Simulation summary

| Compound | Space group | System | Theory | Remark | Result |
|---|---|---|---|---|---|
| Co<sub>4</sub>Pt<sub>4</sub>NiRh<sub>5</sub> | No. 6 | - | r²SCAN | doubtful: it includes the strain energy of another functional's geometry | energy of mixing ΔE<sub>mix</sub> (reference states: Co<sub>2</sub>Pt<sub>2</sub>Ni<sub>3</sub> and Co<sub>2</sub>Pt<sub>2</sub>Rh<sub>3</sub>, both in space group R3m) -3.039 meV atom⁻¹ |
| NaCl-type MnN | - | H<sub>N</sub>, 1 out of 16 | r²SCAN | not the ground state | N(E) within ~0.4 eV of E<sub>F</sub> 0.428 states/eV per atom; spin polarization ratio near the Fermi energy 28.44 %; total magnetic moment per cell 58.22 μB; max. atomic spin moment m<sub>s</sub> 3.497 μB |
| Nb<sub>2</sub>Cu | - | (001) slab, roughly 9 Å in thickness, outermost Nb sites occupied by V | HISS | doubtful | work function 3.24 eV |
| RbInPo | Cmcm | (110) surface, 8.9 Å film | HSE03 | doubtful: this k-mesh is coarse for a metal | IP 4.22 eV |
| Ru<sub>2</sub>GeSi | No. 225 | V<sub>Si</sub><sup>×</sup>, 32-atom supercell | r²SCAN | - | N(E) within ~0.4 eV of E<sub>F</sub> 0.286 states/eV per atom |
| LaScZn<sub>4</sub> | No. 216 | Sc<sub>La</sub><sup>×</sup>, 24-atom cell, μ<sub>i</sub> = μ<sub>i</sub>(pure element) | rev-vdW-DF2 | doubtful: it includes the strain energy of another functional's geometry | formation enthalpy -0.18 eV |
| monoclinic Ga<sub>2</sub>S<sub>3</sub> | - | Ta<sub>Ga</sub> (site 2 of 2), 1 out of 12 | mBEEF | doubtful: it includes the strain energy of another functional's geometry | ΔE<sub>sub</sub> 1.53 eV |
| AgFeI<sub>4</sub> | No. 82 | - | revM06 | not the ground state | max. atomic spin moment m<sub>s</sub> 3.949 μB |